Simulation summary

With SOGGA, we obtain for a (10-10) film of Cu5Al (about 8 Å thick ({11-20} on the underlying hexagonal axes), with Co for the outermost Cu) an average DOS within approximately ±0.2 eV of the Fermi level of 0.915 states/eV per atom, an electron spin polarization in an energy window around EF of -62.08 % and a largest atomic spin magnetic moment of 1.573 μB.

With DFT-HSE06, we obtain for a neutral Be self-interstitial in BeCu2I4 [I-42m] (relative to the pure elements, supercell of 35 atoms) (remark: doubtful: it includes the strain energy of another functional's geometry) a formation energy of 2.23 eV.

Calculations on Sc2Se(10-10) [P63/mmc] (film thickness 9.2 Å) with DFT-PBEsol yield an E_surf of 1.22 J m-2.

Calculations on Ta2RuCo5 [Cmmm] with HISS yield an average DOS within approximately ±0.4 eV of the Fermi level of 0.242 states/eV per atom.

In experiments on ZnTe (F-43m), the formation enthalpy is -117.6 kJ/mol. Calculations on zinc-blende ZnTe with DFT (LDA) (remark: doubtful: it includes the strain energy of another functional's geometry) yield a ΔHf of -0.42 eV atom⁻¹.

With DFT-r2SCAN, we obtain for Ga5AlP5Sb [Pmm2] a ΔHf of -0.45 eV atom⁻¹.

Calculations on TiRhP(10-10) [P-62m] (film thickness 10.8 Å) with DFT-PBEsol yield a mean distance to the closest neighbouring atom of 2.397 Å, a geometric slab thickness excluding atomic radii of 9.463 Å and a min. internuclear distance of 2.315 Å.

Calculations on the (010) surface of CaNiAl [Pbcm] (11.2 Å film) with SevenNet-l3i5 (machine-learned potential) yield an E_surf of 1.18 J m-2.